Computed values

r²SCAN predicts that a Ga-on-Cd substitution in CdCN₂ (R3̄m) (12.5% Ga) has a theoretical widest gap near the Fermi level of 2.129 eV and a theoretical gap between filled and empty levels of 0.000 eV.
HSE gives Al substituting for Sn (site 2 of 4) in a sheet of HfSn4SSe9 (12.5% Al) a theoretical widest gap near the Fermi level of 0.641 eV and a theoretical gap between filled and empty levels of 0.000 eV.
HISS gives a Ti-on-Si substitution in wurtzite-derived BeSiN₂ (1 in 8) a theoretical widest gap near the Fermi level of 5.944 eV and a theoretical gap between filled and empty levels of 5.944 eV.
ωB97X predicts that KAg₃ZrSe₄ (P4̄3m) has a theoretical widest gap near the Fermi level of 6.134 eV and a theoretical gap between filled and empty levels of 6.134 eV.